DFT results

r²SCAN on HSE06 geometries run on wurtzite AlN, carbon–lithium defect pair (C_N–Li_Al), charge -2, spin 1/2, about C3v symmetry, nucleus: Al with 4 N at 1.83 to 1.91 Å, 4.88 Å from the atom with the most spin, mean of 3 alike (remark: the isotropic part lacks core polarization) finished: isotropic component of the aluminum-27 hyperfine interaction = 3.24 MHz, axial part b of the aluminum-27 hyperfine interaction (A∥ = A_iso + 2b) = 0.49 MHz